At the optB88-vdW on rev-vdW-DF2 geometries level, an ordered monolayer of the phosphonic acid C7H9O3P (R-PO(OH)2 → RPO3H* + ½ H2, R = benzyl) on bare Rh(111) (4.02 molecules per nm², 2 per cell) (remark: not checked against measurements) shows a reaction energy per molecule (from the uncoated surface and the gas, negative if favourable) of -2.09 eV.

According to r²SCAN on PBEsol geometries, nickel replacing gold at the pure edge (1/2)⟨110⟩ dislocation in Au in Fm-3m, No. 225 (slip vector 1/2⟨110⟩ on (111), line sense along ⟨112⟩, one defect per 10.0 Å of dislocation length) (remark: this method missed its lab check in other metals) has a binding energy to the dislocation (positive if they attract) of 0.11 eV.

According to r2SCAN, an O atom (bonded to 1 In, 1 Ga and 2 Zn; 3.06 Å from the defect) at an O vacancy (charge 0; the missing O was bonded to 2 In and 1 Ga; nearest metals In at 1.5 Å, In at 2.0 Å, Ga at 2.1 Å, Ga at 3.2 Å and Zn at 3.4 Å) in amorphous In-Ga-Zn oxide (In:Ga:Zn = 2:1:2) (remark: such values missed their lab check; a learned potential made the glass) has a quadrupole coupling C_Q of ¹⁷O of 2.92 MHz and a field-gradient asymmetry η of 0.83.

According to DD-PBE0 on HSE06 geometries, Ga substituting for P in InP (charge -1, spin 1/2, about C1 symmetry, nucleus: Ga with 4 In at 2.52 to 2.68 Å, part of the defect and with the most spin) has a net spin on the atom (in its Voronoi cell) of 0.285 electrons.

At the RPBE//r²SCAN+rVV10 level, the reaction NH2* + N2H4 → NHNH2* + NH3 (surface group's replacement) on amorphous Si2N2O with 1.7 NH2, 3.4 OH and 3.4 NH per nm² (simulation box cross-sectional area: 1.18 nm2) (remark: not checked against measurements; its edge-sharing tetrahedra may be unusually reactive; one patch of a glass that a learned potential made) shows a reaction energy (from the separated reactants to the separated products) of 0.13 eV, a reaction energy (from the separated reactants to the adsorbed products, before desorption) of 0.04 eV and a desorption energy of the gaseous product of 0.09 eV.

According to HSE06-D3(BJ)//r²SCAN+rVV10, the reaction O-H* + WF6 → O-WF5* + HF (first ligand exchange) on trimethylsilylated α-cristobalite SiO₂(101), with 2.4 OSiMe3 and 2.4 OH per nm² (simulation box cross-sectional area: 1.63 nm2) (remark: not checked against measurements) has an adsorption energy before reaction (negative if bound) of -0.37 eV, a reaction energy (from the separated reactants to the separated products) of -0.05 eV, a reaction energy (from the separated reactants to the separated products, at the best site found) of -0.11 eV, a reaction energy (from the separated reactants to the adsorbed products, before desorption) of -0.45 eV and a desorption energy of the gaseous product of 0.40 eV.

According to r2SCAN, off-center O on the Ni site in NiSi in Pnma, No. 62 (remark: not checked against measurements) has a formation energy relative to that of O's most stable site (extreme Ni-rich limit, where a native defect costs no energy) of 0.61 eV.

According to r²SCAN on r²SCAN+rVV10 geometries, the reaction Y-O + H2 → Y-H + H-O of one molecule with one Y-O bond in Y₂O₃ (amorphous) (reaction at the bond whose TS lies lowest of those examined) (remark: barely checked against measurements; a learned potential made the glass; probably about 0.2 eV too low, to judge by coupled cluster on molecules; the search is unsure in glasses with a metal; the molecule may have easier ways to react; includes the molecule's move from another atom, where it may react more easily) has an activation barrier (from the molecule's lowest state beside the bond) of 0.09 eV.

According to B2GP-PLYP-D3(BJ)//ωB97X-D3(BJ), the gas-phase dissociative electron attachment e⁻ + MnCp(CO)(CNMe) → Mn(CO)(CNMe) + Cp⁻ (CNMe: methyl isocyanide) (remark: not checked against measurements; a ground state's spin is unsure; spin-contaminated) has a thermochemical threshold energy at 0 K of 1.70 eV.

At the HISS level, C substituting for O in polar orthorhombic HfO₂ in Pca2₁, No. 29 (O sublattice position coordinated by 3 Hf atoms, mean separation 2.10 Å, total spin magnetization 0 μB (charge state 0), 1 μB (charge state -1), metastable state of the -1 defect) (remark: a lower electronic state was found; such values missed their lab check) shows a vertical photoionization energy (electron release from charge -1) of 4.63 eV and a vertical emission energy if radiative (hole capture at charge -1) of 2.33 eV.

At the r²SCAN ΔSCF on r²SCAN+rVV10 geometries level, a surface Mo atom (bonded to H, O and 10 Mo; 1.1 Å below the adsorbate-free surface's top heavy atom) beside intact adsorbed SiH3(NMe2) on O(2×1)/Mo(110) with threefold-hollow adsorption at θ_O = 0.5 (surface coverage 0.89 nm⁻²) (remark: its lab check passed, but had no case like this; at best metastable, as a reacted form is lower) shows a core-level Mo 3d5/2 binding energy (from the Fermi level, calibrated to one measured line) of 228.03 eV, a core-level Mo 3d5/2 binding-energy shift (relative to the substrate's own line) of 0.14 eV, an initial-state part of the Mo 3d5/2 shift (relative to the substrate's own line) of 0.26 eV and a final-state (screening) part of the Mo 3d5/2 shift (relative to the substrate's own line) of -0.12 eV.

According to LAK on r²SCAN geometries, InAlP₂ (P-4m2) with a substitutional Be concentration of 3.4×10²⁰/cm³ (3.12% of Al lattice sites) (ordered-alloy model without spin-orbit coupling, periodic arrangement of neutral dopant atoms, undoped bulk r2SCAN cell dimensions) (remark: not checked against measurements) has a number of free holes per dopant of 1.

At the r²SCAN+rVV10 level, the etch step *Zn + *OH + HF(g) → *Zn-F + H2O(g) (HF turning OH into H2O) on hydroxylated wurtzite ZnO(10-10), with 3.0 terminal OH, 3.0 bridging OH and 3.0 H2O per nm² (simulation box with 1.34 nm² in-plane area) (remark: not checked against measurements) shows an adsorption energy before reaction (negative if bound) of -0.85 eV, a reaction energy (from the separated reactants to the separated products) of -0.34 eV, a reaction energy (from the separated reactants to the adsorbed products, before desorption) of -1.09 eV and a desorption energy of the gaseous product of 0.75 eV.

According to ωB97X-D3(BJ), the gas-phase abstraction Ir(Me-amd)(CO)₂ + Cl → Ir(CH₃NC(CH₃)NCH₂)(CO)₂ + HCl (Me-amd: N,N'-dimethylacetamidinate) has a Hirshfeld charge on the Ir in the first product of 0.03 e, a Cl-H distance (new bond in the second product) of 1.28 Å, a Cl-H Mayer bond order (new bond in the second product) of 0.99 and a Hirshfeld charge on the Cl in the second product of -0.13 e.

According to ωB97M-V//ωB97X-D3(BJ), the gas-phase ligand exchange Ru(acac)2(CO)2 + Al(CH3)3 → Ru(acac)(CH3)(CO)2 + Al(acac)(CH3)2 (acac: acetylacetonate) (remark: not checked against measurements) has a reaction enthalpy at 298 K of -131.3 kJ/mol, a Gibbs energy of reaction at 100 °C and 1 bar of -135.1 kJ/mol, a Gibbs energy of reaction at 200 °C and 1 bar of -137.2 kJ/mol, a Gibbs energy of reaction at 300 °C and 1 bar of -139.4 kJ/mol and a Gibbs energy of reaction at 400 °C and 1 bar of -141.8 kJ/mol.

According to HSE06, polar orthorhombic (Pca21) HfO2 with Sc on 3.12% of the cation sites and P on 3.12% of the cation sites (stress-free, one quasi-random Hf30ScPO64 cell) has a mean static permittivity (at fixed strain) of 21.5, a static permittivity along the long axis a (at fixed strain) of 18.5, a static permittivity along b (at fixed strain) of 22.4 and a static permittivity along the polar axis c (at fixed strain) of 23.5.

According to r²SCAN ΔSCF on r²SCAN+rVV10 geometries, a C atom (bonded to 2 H, C and S) of intact adsorbed EtSH on uncovered (110) face of tantalum (surface coverage 0.81 nm⁻²) (remark: its lab check passed, but had no case like this; at best metastable, as a reacted form is lower) has a core-level C 1s binding energy (from the Fermi level, calibrated to one measured line) of 284.89 eV.

According to LDA, Hf₀.₅Zr₀.₅O₂ + 12.5 at.% Gd (cation basis), orthorhombic Pbca, antipolar, with 3.12% of O sites empty to balance the dopant charge (coherent with the (111) plane of the polar phase at 0% biaxial strain, in its own most stable orientation, one SQS supercell (Hf₁₄Zr₁₄Gd₄O₆₂)) (remark: not checked against measurements) has a shortest edge of the pseudocubic cell of 5.034 Å, a middle edge of the pseudocubic cell of 5.096 Å and a longest edge of the pseudocubic cell of 5.181 Å.

At the HSE06 level, a vacant In site with 2 hydrogen atoms introduced, located close to where amorphous Al₂O₃ meets the (001) face of bixbyite In₂O₃ (distance to interface 1: 3.7 Å, bixbyite In₂O₃ side) (remark: one site in one model) shows a net spin moment (charge state +2) of 1 μB and a largest Hirshfeld spin of one atom, on O (charge state +2) of 0.50 μB.

At the r²SCAN ΔSCF on r²SCAN+rVV10 geometries level, a surface Cl atom (bonded to Si; 1.2 Å below the adsorbate-free surface's top heavy atom) beside intact adsorbed pyridine on Cl-terminated Si₀.₅Ge₀.₅(100)-(2×1) (one Cl per dimer atom) (surface coverage 0.82 nm⁻²) (remark: one random arrangement of the alloy; a bond of the surface opens) shows a core-level Cl 2p3/2 binding energy (from the vacuum level of the adsorbate-free surface, calibrated to one measured line) of 203.54 eV.

According to PBEsol, a B monovacancy neighboring Si substituting for B in cubic BAs in F-43m, No. 216 (ground-state configuration along the migration path) (remark: not checked against measurements) has a lowest principal value of the elastic dipole (positive if it expands the crystal) (charge -2, Fermi level at the valence band top) of 6.9 eV, a middle principal value of the elastic dipole (positive if it expands the crystal) (charge -2, Fermi level at the valence band top) of 9.2 eV and a highest principal value of the elastic dipole (positive if it expands the crystal) (charge -2, Fermi level at the valence band top) of 9.5 eV.

At the RPBE level, adsorbed methanol (MeOH) on the bare (100) facet of ZrN (coverage 0.73 × 10¹⁴ cm⁻², molecular state) (remark: the program warned about an electronic state) shows a shortest bond from adsorbate O to surface Zr of 2.54 Å.

According to ωB97X-D3(BJ), the gas-phase protolysis Al(CH3CH(CH3)O)(CH3)2 + HBr → Al(CH3CH(CH3)O)(CH3)Br + CH4 has a Al-Br distance (new bond in the first product) of 2.26 Å, a Al-Br Mayer bond order (new bond in the first product) of 1.13, a Hirshfeld charge on the Al in the first product of 0.58 e, a H-C distance (new bond in the second product) of 1.10 Å and a H-C Mayer bond order (new bond in the second product) of 1.00.

At the DD-r²SCAN level, a Si interstitial neighboring a substitutional Ge dopant in Si (net spin moment: 1 μB for charge +1, 0 μB for charge 0, metastable defect configuration for charge 0) (remark: one charge is never the lowest (negative U); it has rearranged away from the named sites) shows a transition level above valence band (+1/0) of 0.70 eV and a transition level below conduction band (+1/0) of 0.45 eV.

According to rev-vdW-DF2, the reaction Ni(CH2CHCH2)(Cp)* → Ni(cyclo[CCHCHCHCH])(CH2CHCH2)* + H* on Al/Ni-terminated NiAl(110) precovered with 3.0 (Cp) per nm² (slab area 1.64 × 10⁻¹⁴ cm² per cell) (remark: this method missed its lab check on clean surfaces' barriers; the clean surface's cell may differ in width) has an energy of the transition state less that on the clean surface, both relative to the gas of 0.94 eV.

According to r²SCAN+rVV10, polar o-Hf₀.₅Zr₀.₅O₂ with 6.25% of the cations replaced by Sr and 3.12% of the O sites left vacant as compensation ((001)-oriented film at +2% biaxial strain, single Hf₁₅Zr₁₅Sr₂O₆₂ special quasirandom structure) has an effective coordination number of O of 3.2 and a mean bond length of O of 2.145 Å.

According to PBEsol ΔSCF on r²SCAN+rVV10 geometries, a C atom (in C4H10AlO; bonded to H, O and 2 C) of the adsorbed product of the step AlMe2(OiPr) → AlMe(OiPr)* + Me* on uncovered (111) face of platinum (surface coverage 0.94 nm⁻²) (remark: its lab check passed, but had no case like this; the program warned about the relaxation's electronic state; the product may have lower forms) has a core-level C 1s binding energy (from the Fermi level, calibrated to one measured line) of 285.43 eV.

At the r²SCAN-D4/SMD//B3LYP-D4 level, the aqueous cleavage of the Ge-O bond of Ge(GeH3)3-OH (a cluster model of germanium) by HF2⁻ (explicit solvation by 3 further H2O, 1 mol dm⁻³ etchant, by an associative mechanism) (remark: this method missed its lab check; no saddle was found, so a constrained structure stands in for it) shows a Gibbs energy of the third transition state relative to the separated reactants (Ge-O breaks, 25 °C) of 26.1 kJ/mol.

At the r²SCAN+rVV10 level, the reaction Si-H + NH3 → Si-NH2 + H2 of one molecule with one Si-H bond in hydrogenated a-Si containing 10 atomic percent hydrogen (represented by H₁₂Si₁₀₈) (at one 1.5 Å bond picked for a low transition state, with the attacked Si bonded to H at 1.50, Si at 2.35, Si at 2.36 and Si at 2.38 Å, and the leaving H to 1 Si, at the transition state) (remark: a learned potential made the glass; other bonds change too; the highest of 2 saddles) shows a distance from the attacked Si to the leaving H of 2.64 Å, a distance from the attacked Si to the molecule's N of 1.90 Å, a distance from the molecule's N to the transferred H of 1.04 Å and a distance from the leaving H to the transferred H of 1.60 Å.

At the harmonic transition-state theory on r²SCAN+rVV10//rev-vdW-DF2 level, the reaction Ti(CH3CH(CH3)O)2* → Ti(CH3CH(CH2)O)(CH3CH(CH3)O)* + H* on Si/Ti-terminated Ti5Si3(0001) (remark: the same calculation in rev-vdW-DF2 missed its lab check on barriers; run without spin, with rev-vdW-DF2's change with spin added; the program warned about an electronic state) shows a log10 of the forward rate constant in s⁻¹ (200 °C) of 8.2, a log10 of the forward rate constant in s⁻¹ (300 °C) of 8.9, a log10 of the forward rate constant in s⁻¹ (400 °C) of 9.4 and a log10 of the backward rate constant in s⁻¹ (300 °C, per site at unit coverages) of -6.0.

At the ωB97M-V/SMD//B3LYP-D4 level, the oxidation of the Si–H bond in SiH₂(OH)-H by peracetic acid in aqueous solution (stepwise oxidation mechanism, 3 additional explicit waters, etchant concentration 1 mol/L) (remark: this method missed its lab check; in ωB97M-V/SMD it lies below a neighboring minimum, so is no barrier from that side) shows a Gibbs energy of the second transition state relative to the separated reactants (2 H transfers, 25 °C) of 63.3 kJ/mol.

At the r²SCAN on r²SCAN+rVV10 geometries level, an F atom (in a molecule with no bond to the surface; bonded to H; accepting 2 H bonds from O, donating an H bond to O) of intact adsorbed HF on α-Al₂O₃ (0001) (hydroxylated, bridging OH: 15.3 nm⁻²) (surface coverage 0.73 nm⁻²) shows a Bader charge of F (ground state) of -0.82 e, a Bader charge of F (with the core hole, counting its charge) of 0.01 e and an adsorbate's gain of Bader electrons with the core hole (which overstates the charge transfer) of 0.17.